{"compound": "BOS", "space_group": "P1, #1", "system": "p-type conduction", "method": "HSE06 with spin–orbit coupling", "thermoelectric power (TEP) at 300 K with doping of 1e+18 per cubic centimetre [μV/K]": 486, "thermoelectric power (TEP) at 300 K with doping of 1e+19 per cubic centimetre [μV/K]": 291, "thermoelectric power (TEP) at 300 K with doping of 1e+20 per cubic centimetre [μV/K]": 120, "thermoelectric power (TEP) at 300 K with doping of 1e+21 per cubic centimetre [μV/K]": 35}
{"compound": "TiBe intermetallic", "space_group": "Pm-3m, #221", "system": "electrons as charge carriers", "method": "r²SCAN with spin–orbit coupling", "remark": "The undoped crystal's own electrons and holes change the coefficient by 10 μV/K or more up to 10²¹ per cm³ at 300 K, up to 10²¹ at 600 K and up to 10²¹ at 900 K, and the second set's often at heavier doping and lower temperature too. Those values, of which some even have their sign reversed, hang on the overlap, and on giving electrons and holes the same relaxation time. HSE06 gives these bands no gap", "thermoelectric power (TEP) at 300 K with doping of 1e+18 per cubic centimetre [μV/K]": 24, "thermoelectric power (TEP) at 300 K with doping of 1e+19 per cubic centimetre [μV/K]": 24, "thermoelectric power (TEP) at 300 K with doping of 1e+20 per cubic centimetre [μV/K]": 24, "thermoelectric power (TEP) at 300 K with doping of 1e+21 per cubic centimetre [μV/K]": 20}
{"compound": "Cd2Sn2As3P", "space_group": "C2, #5", "system": "p-type conduction", "method": "HSE06 with spin–orbit coupling", "thermoelectric power (TEP) at 300 K with doping of 1e+18 per cubic centimetre [μV/K]": 384, "thermoelectric power (TEP) at 300 K with doping of 1e+19 per cubic centimetre [μV/K]": 216, "thermoelectric power (TEP) at 300 K with doping of 1e+20 per cubic centimetre [μV/K]": 101, "thermoelectric power (TEP) at 300 K with doping of 1e+21 per cubic centimetre [μV/K]": 40}
{"compound": "body-centered cubic Ag3PO4", "system": "p-type conduction", "method": "HSE06 with spin–orbit coupling", "thermoelectric power (TEP) at 300 K with doping of 1e+18 per cubic centimetre [μV/K]": 642, "thermoelectric power (TEP) at 300 K with doping of 1e+19 per cubic centimetre [μV/K]": 444, "thermoelectric power (TEP) at 300 K with doping of 1e+20 per cubic centimetre [μV/K]": 252, "thermoelectric power (TEP) at 300 K with doping of 1e+21 per cubic centimetre [μV/K]": 102}